Computed values

With GGA-PBEsol, we obtain for Li2SnMg2Te4 (C2/m) a formation energy of -0.66 eV per atom.
With r²SCAN, we obtain for orthorhombic SrBiAgSe3 (Cmcm) a formation energy of -0.97 eV per atom.
With PET-OMat-S (machine-learned potential), we obtain for trigonal LuNi2P2 (P-3m1) a formation energy of -0.93 eV per atom.
Calculations on trigonal TiNb3C2 (P3m1) with SevenNet-0 (machine-learned potential) yield a formation energy of -0.59 eV per atom.
With HSE, we obtain for hexagonal CsBeSb (P-6m2) (remark: doubtful: it includes the strain energy of another functional's geometry) a formation energy of -0.26 eV per atom.
When AuIn (phase not stated) is measured, the formation enthalpy is -10.8 kcal/mol (298.15 K). With LDA, we obtain for hexagonal AuIn (P63/mmc) a formation energy of -0.25 eV per atom.
With HSE, we obtain for cubic Rh2CuAl (Fm-3m) a formation energy of -0.68 eV per atom.
With LDA, we obtain for monoclinic Hf2TaMoS4Se4 (C2/m) (remark: not the ground state; doubtful: it includes the strain energy of another functional's geometry) a formation energy of -1.06 eV per atom.
With PBEsol+D3(BJ), we obtain for rhombohedral C5Bi4 (R3c) (remark: doubtful: it relaxed to a cell whose proportions differ from the given one's by over 8%) a formation energy of 1.45 eV per atom.
With MS0, we obtain for rhombohedral Tl2SnPbBr6 (R3) (remark: doubtful: it includes the strain energy of another functional's geometry) a formation energy of -0.90 eV per atom.
With r²SCAN, we obtain for tetragonal BaPtIrGe2 (I-4m2) a formation energy of -0.72 eV per atom.
With r2SCAN+SOC, we obtain for rhombohedral Pb4SnSe2Te3 (R3m) (remark: doubtful: it includes the strain energy of another functional's geometry) a formation energy of -0.44 eV per atom.
With HSE, we obtain for tetragonal Hf3ScTi4Sb4 (I4mm) a formation energy of -0.68 eV per atom.
Calculations on trigonal Mg3CdO4 (P3m1) with r²SCAN yield a formation energy of -2.44 eV per atom.
With PET-MAD-S 1.6 (machine-learned potential), we obtain for rhombohedral Pt4S7Te (R3m) a formation energy of -0.47 eV per atom.
With r²SCAN, we obtain for orthorhombic Na4Br2IClF4 (Amm2) a formation energy of -1.94 eV per atom.
Calculations on orthorhombic BaZn (Cmcm) with GGA-PBEsol yield a formation energy of -0.15 eV per atom.
Calculations on rhombohedral Cd5S2Se2Te (R3m) with GGA-PBEsol yield a formation energy of -0.45 eV per atom.
Calculations on hexagonal Sc4SnB2Se (P-6m2) with GGA-PBEsol yield a formation energy of -0.65 eV per atom.
Calculations on FeB2 (Pmmn) with LDA yield a formation energy of -0.40 eV per atom.
Calculations on monoclinic Pd2InF8 (C2/m) with PET-MAD-S 1.6 (machine-learned potential) yield a formation energy of -1.87 eV per atom.
With HSE, we obtain for trigonal ScHfSnN (P-3m1) a formation energy of -1.22 eV per atom.
With r2SCAN+SOC, we obtain for rhombohedral In7NAs6 (R3m) (remark: doubtful: it includes the strain energy of another functional's geometry) a formation energy of -0.24 eV per atom.
Calculations on KSrHgP (F-43m) with r²SCAN yield a formation energy of -0.63 eV per atom.